[PBEsol] zinc-blende InAs, +6.75% [001]/[110] shear strain: energy relative to the unstrained cell = 13.94 meV/atom, shear stress = 2.373 GPa
[PBE] Hf2ZrMoN4 (space group P3m1), at 7.5 GPa: density of states within about 0.2 eV of the Fermi level = 0.381 states/eV per atom